The (13-41) surface of Na3SbTeSe3 (space group R3m) was studied in r2SCAN+rVV10, where its surface formation energy equals 0.3 J m⁻².
Within r2SCAN+rVV10, CuAlSnF7 (space group P1) (remark: the magnetic order is undecided) is found to have a magnetic moment per atom of 0.0 μ_B/atom.
Within r2SCAN+rVV10, In₂GeSe₅ (space group P2₁/c) is found to have a magnetic moment per atom of 0.0 μ_B/atom.
Within r2SCAN+U, AgCuRhTiO₄ (space group C2/m) (remark: the magnetic order is undecided) is found to have a maximum local magnetic moment of 0.41 μB, a saturation magnetization of 0.05 T, a Fermi-level spin polarization magnitude of 2 % and an energy of the lowest non-ferromagnetic order relative to the ferromagnetic state of 0.0 meV per magnetic atom.